At the PW6B95-D3(BJ)//ωB97X-D3(BJ) level, the bimolecular gas-phase exchange TiCl4 + Si2H6 → TiHCl3 + SiH3SiH2Cl (remark: not checked against measurements) shows a reaction enthalpy ΔHr (298 K) of 88.0 kJ/mol. At the ωB97M(2)//PBE0-D3(BJ) level, the gas-phase reaction CH3CHNH → CH3CN + H2 (remark: not checked against measurements) shows a heat of reaction, ΔH, at 298 K of 33.7 kJ/mol. At the ωB97M-V//ωB97X-D3(BJ) level, the reaction InCl3(g) + SiH3N(CH3)2(g) → In(N(CH3)2)Cl2(g) + SiH3Cl(g) (ligand exchange) (remark: not checked against measurements) shows a reaction enthalpy ΔHr (298 K) of 47.0 kJ/mol, a reaction Gibbs energy ΔrG at 100 °C and 1 bar of 49.6 kJ/mol, a reaction Gibbs energy ΔrG at 200 °C and 1 bar of 50.8 kJ/mol, a reaction Gibbs energy ΔrG at 300 °C and 1 bar of 52.1 kJ/mol and a reaction Gibbs energy ΔrG at 400 °C and 1 bar of 53.5 kJ/mol. At the PBE0-D3(BJ) level, the gas-phase reaction GeMe3(NHiPr) → GeHMe3 + HN=CMe2 (remark: not checked against measurements) shows a ΔrH(298 K) of 92.2 kJ/mol and a ΔS of reaction at T = 298 K and p = 1 bar of 166 J/(mol K). According to ωB97M(2)//PBE0-D3(BJ), the gas-phase reaction Ga(OtBu)3 → Ga(OH)(OtBu)2 + Me2C=CH2 (remark: not checked against measurements) has a ΔrH(298 K) of 66.8 kJ/mol. At the RPBE//PBE0-D3(BJ) level, the gas-phase reaction HfCl4 → HfCl3 + Cl (remark: not checked against measurements) shows a heat of reaction, ΔH, at 298 K of 473.9 kJ/mol. According to r2SCAN-D4//PBE0-D3(BJ), the gas-phase reaction OsCp2 + H2O → OsCp(OH) + CpH (remark: not checked against measurements) has a ΔrH(298 K) of 243.2 kJ/mol. According to ωB97M(2)//PBE0-D3(BJ), the gas-phase reaction CoCl2 + NH3 → CoCl(NH2) + HCl (remark: not checked against measurements) has a ΔrH(298 K) of 99.1 kJ/mol. At the RPBE//PBE0-D3(BJ) level, the gas-phase reaction SiCl3N(CH3)2 → SiCl3N(CH2)(CH3) + H (remark: not checked against measurements) shows a heat of reaction, ΔH, at 298 K of 363.4 kJ/mol. According to ωB97M-V//PBE0-D3(BJ), the gas-phase reaction Hf(OiPr)4 + HF → HfF(OiPr)3 + iPrOH (remark: not checked against measurements) has a ΔrH(298 K) of -46.9 kJ/mol, a G(products) − G(reactants) at 298 K and 1 bar of -53 kJ/mol, a G(products) − G(reactants) at 500 K and 1 bar of -60 kJ/mol and a G(products) − G(reactants) at 700 K and 1 bar of -67 kJ/mol. At the PBE0-D3(BJ) level, the gas-phase reaction TeH(nPr) → Te + C3H8 (remark: not checked against measurements; spin-orbit coupling is treated only roughly) shows a ΔrH(298 K) of 76.6 kJ/mol and a ΔS of reaction at T = 298 K and p = 1 bar of 109 J/(mol K). At the ωB97M-V//ωB97X-D3(BJ) level, the gas-phase ligand exchange GeH4 + AlCl3 → GeH3Cl + AlHCl2 (remark: not checked against measurements) shows a reaction enthalpy ΔHr (298 K) of 78.8 kJ/mol, a reaction Gibbs energy ΔrG at 100 °C and 1 bar of 70.5 kJ/mol, a reaction Gibbs energy ΔrG at 200 °C and 1 bar of 68.2 kJ/mol, a reaction Gibbs energy ΔrG at 300 °C and 1 bar of 65.8 kJ/mol and a reaction Gibbs energy ΔrG at 400 °C and 1 bar of 63.4 kJ/mol. According to ωB97M-V//ωB97X-D3(BJ), the bimolecular gas-phase exchange AlCl3 + Al(CH3)3 → Al(CH3)Cl2 + Al(CH3)2Cl (remark: not checked against measurements) has a reaction enthalpy ΔHr (298 K) of -36.5 kJ/mol, a reaction Gibbs energy ΔrG at 100 °C and 1 bar of -43.8 kJ/mol, a reaction Gibbs energy ΔrG at 200 °C and 1 bar of -45.7 kJ/mol, a reaction Gibbs energy ΔrG at 300 °C and 1 bar of -47.6 kJ/mol and a reaction Gibbs energy ΔrG at 400 °C and 1 bar of -49.5 kJ/mol. At the rev-vdW-DF2//PBE0-D3(BJ) level, the gas-phase reaction Rh(MeCp)(chd) → Rh(cyclo[CH2CHCHCHCHCH])(MeCp) + H (chd: 1,3-cyclohexadiene) (remark: not checked against measurements) shows a heat of reaction, ΔH, at 298 K of 339.9 kJ/mol. According to r2SCAN-D4//PBE0-D3(BJ), the gas-phase reaction Ta(NtBu)(NEtMe)3 + NH3 → Ta(NtBu)(NH2)(NEtMe)2 + HNEtMe (remark: not checked against measurements) has a ΔrH(298 K) of 6.1 kJ/mol. At the ωB97M-V//PBE0-D3(BJ) level, the gas-phase reaction SiF(CH3)3 → SiF(CH2)(CH3)2 + H (remark: not checked against measurements) shows a heat of reaction, ΔH, at 298 K of 426.9 kJ/mol.